Simulation summary

When (cyclopentadienyl)tris(dimethylamido)zirconium adsorbed on a full inhibitor layer of (dimethylamino)trimethylsilane (bound by SiMe3(NMe2) + H* → SiC3H9* + C2H7N; 2.5 per nm²), less one molecule per cell, on amorphous HfO2 with 6.7 OH per nm² (1.19 nm² cell, gas at 10 Pa) is calculated with transition-state theory on optB88-vdW//r²SCAN+rVV10 (remark: not checked against measurements; one patch of a glass that a learned potential made; with estimated vibrations), the log10(θ) at adsorption-desorption equilibrium for the intact molecule, 250 °C, reactions ignored is -2.1.

We ran transition-state theory on optB88-vdW//r²SCAN+rVV10 on tricarbonyl(trimethylenemethane)ruthenium adsorbed on a full inhibitor layer of benzoic acid (bound by PhCOOH → C7H5O2* + ½ H2; 5.6 per nm²), less one molecule per cell, on bare TiN(100) surface (1.78 nm² cell, gas at 10 Pa) (remark: not checked against measurements; with estimated vibrations) and found that its log10(θ) at adsorption-desorption equilibrium for the intact molecule, 250 °C, reactions ignored is -9.5.

When the reaction Ru(PhEt)(Et-chd) → Ru(PhEt)* + Et-chd (Ru(PhEt)(Et-chd) = (1-ethyl-1,4-cyclohexadiene)(ethylbenzene)ruthenium) at a full inhibitor layer of (dimethylamino)trimethylsilane (bound by SiMe3(NMe2) + H* → SiC3H9* + C2H7N; 2.8 per nm²) on a-SiO₂ with a surface OH coverage of 4.1 per nm² (1.45 nm² cell, gas at 10 Pa) is calculated with transition-state theory on rev-vdW-DF2//r²SCAN+rVV10 (remark: not checked against measurements; a higher saddle may lie on the way; crowded by its periodic images; from a constrained structure, not a true saddle; one patch of a glass that a learned potential made; other bonds change too; the constraint may raise the top; the slab has a lower form; the true top may be higher; with estimated vibrations), the log10(r_net / s⁻¹) per site at 150 °C, competing reactions neglected is -45.6, the log10(r_net / s⁻¹) per site at 250 °C, competing reactions neglected is -37.3 and the log10(r_net / s⁻¹) per site at 350 °C, competing reactions neglected is -31.6.